First-principles data

crystal; symmetry; case; functional; remark; result
CuAu-ordered Ga0.5Al0.5As; P-4m2; Ga-site Mn, ordered phase of the alloy; DD-RSH-CAM; -; "shortest Mn–As bond length, q = 0 2.54 Å; manganese displacement from the lattice site in the 0 charge state 0.01 Å; shortest Mn–As bond length, q = -1 2.55 Å; manganese displacement from the lattice site in the -1 charge state 0.01 Å"
bare α-Al2O3(0001); -; ordered monolayer of the amine C8H19N (R-NH2 → RNH2*, R = octyl), 2.56 molecules per nm², 1 per cell; r2SCAN+rVV10 on rev-vdW-DF2 geometries; "this kind of calculation missed its lab check; such changes were mostly too negative"; ΔΦ (vacuum level shift, no band bending) -1.81 eV
alpha-quartz SiO2; P3221; B on Si's site next to N on O's site, charge 0, spin 1, about C1 symmetry, nucleus: O with 1 B at 1.42 Å and 1 Si at 1.60 Å, 2.43 Å from the atom with the most spin; r2SCAN on HSE06 geometries; "the ground state is unsure; HSE06, which gave the structure, may spread the hole too far; in a test radical the isotropic part was over 25% off the all-electron value"; "¹⁷O isotropic hyperfine coupling constant -5.54 MHz; anisotropic part b of the ¹⁷O hyperfine interaction (A∥ = a_iso + 2b) -3.44 MHz"
pristine RuAl(110); -; "surface Ru atom (bonded to 6 Al and 4 Ru, and to N of the adsorbate; 0.3 Å above the adsorbate-free surface's top heavy atom; one of 2 alike) beside intact adsorbed Ta(NMe2)5, 1.00 nm⁻² coverage"; RPBE ΔSCF on r2SCAN+rVV10 geometries; "its lab check passed, but had no case like this; its calibration, in a metal, may not carry over; at best metastable, as a reacted form is lower"; Ru 3d5/2 core-level binding energy (CLBE, Fermi-level reference, aligned to one measured peak) 279.03 eV
aluminum interstitial in amorphous SiO2; -; total charge 0, sample mean over the set of cells; r2SCAN; "a learned potential made the glass; charge or spin leaves the guest in some cells"; "Bader charge of Al at the highest-energy point of the migration path 0.68 e; total spin magnetic moment at the top of the migration barrier 1 μB; nearest-neighbor distance of Al at the transition state of migration 2.21 Å; saddle-point strain energy of the amorphous network during migration 1.63 eV"
glassy InGaZnO4; -; O atom (bonded to 2 Ga and 1 Zn at 1.82 to 1.94 Å), melt-quench model no. 7, without defects; r2SCAN; "such values missed their lab check; a learned potential made the glass"; "C_Q (e²qQ/h) of ¹⁷O 3.76 MHz; η (EFG) 0.46"
Ti in place of one Pd atom 1.9 Å below the Pd(100) surface; -; -; r2SCAN+rVV10 on rescaled rev-vdW-DF2 geometries; the same calculation in rev-vdW-DF2 missed its lab check on pure metals; "substitutional formation energy E_form (Ti supplied by solid titanium, Pd removed to solid palladium) -3.68 eV; seg. energy (ref. like site at depth 3.9 Å, negative favors this site) -0.18 eV"
zinc-blende SiGe; F-43m; B on Ge's site next to a vacancy of Si, an ordered alloy, charge -1, spin 1, about C3v symmetry, nucleus: Si with 4 Ge at 2.40 to 2.41 Å, 6.17 Å from the atom with the most spin, mean of 3 alike; DD-PBE0 on HSE06 geometries; "the ground state is unsure; the isotropic part lacks core polarization"; "²⁹Si isotropic hyperfine coupling constant -5.24 MHz; silicon-29 dipolar hyperfine coupling constant (A∥ − A_iso)/2 -0.69 MHz"